Simulation summary

La<sub>3</sub>Pt<sub>8</sub>In (space group R3m, #160) was studied in r²SCAN, where its unscreened plasma frequency equals 2.93 eV, its square root of the mean-square Fermi velocity equals 3.32 ×10⁵ m/s, its interconnect figure of merit ρλ equals 20.6 ×10⁻¹⁶ Ω m², its ω<sub>p</sub>,min equals 2.78 eV, its Drude plasma energy (maximum over directions) equals 3.00 eV and its product of bulk resistivity and mean free path (ρ<sub>0λ</sub>) along the optimal axis equals 19.4 ×10⁻¹⁶ Ω m².
LaNbSn3 (space group P63/mmc) was studied in r²SCAN, where its volume-normalized absorption cross section of a small nanosphere in water (400–700 nm) equals 10 μm²/μm³ and its volume-normalized absorption cross section of a small nanosphere in water (700–1350 nm) equals 3.4 μm²/μm³.
Within r²SCAN, Sc<sub>2</sub>ZrCo (space group P4/mmm, #123) is found to have a 3d-projected electron count per Sc site in the occupied bands of 1.9, a Sc 3d-band center vs. E<sub>F</sub> (occupied states) of -1.49 eV, a 4d-projected electron count per Zr site in the occupied bands of 3.2, a Zr 4d-band center vs. E<sub>F</sub> (occupied states) of -1.02 eV, a 3d-projected electron count per Co site in the occupied bands of 7.9 and a Co 3d-band center vs. E<sub>F</sub> (occupied states) of -1.95 eV.
K2CrPu2Se6 (space group C2/m) was studied in r²SCAN+rVV10, where its total magnetic moment per atom equals 1.09 μ_B/atom.